Simulation summary

Formula & Space group & Case & Theory & Remark & Result \\
\hline
HfO$_2$ & Pca2$_1$, orthorhombic & Y-on-Hf substitution neighboring a Zr-on-Hf substitution, charge 0, spin 1/2, about C1 symmetry, nucleus: Y with 7 O at 2.15 to 2.43 Å, part of the defect, 4.67 Å from the atom with the most spin & HSE06 & the electron may be partly the host's own; the isotropic part lacks core polarization & ⁸⁹Y hyperfine A-tensor eigenvalue of smallest magnitude -0.98 MHz; ⁸⁹Y HFC principal value (middle in magnitude) -1.02 MHz; ⁸⁹Y principal hyperfine coupling constant (largest in magnitude) -5.87 MHz \\
cluster of 4 Ru atoms on α-cristobalite SiO$_2$(101) with 4.9 surface Cl per nm² & - & most stable configuration found, no reaction with the surface & rev-vdW-DF2 & the same calculation in r2SCAN+rVV10 missed its lab check; may include a change of the surface itself; rests on an intact structure that is metastable against reacting with the surface & energy gain per atom on clustering of isolated adatoms (positive if clustering is favorable) 2.35 eV; single-atom removal energy, referenced to an isolated adatom on the surface 4.02 eV; E/atom above the bulk metal 3.70 eV; per-atom atomisation energy of the adsorbed cluster into gas-phase atoms, leaving the clean slab 3.46 eV; energy to split into supported clusters of 2 and 2 atoms 5.02 eV \\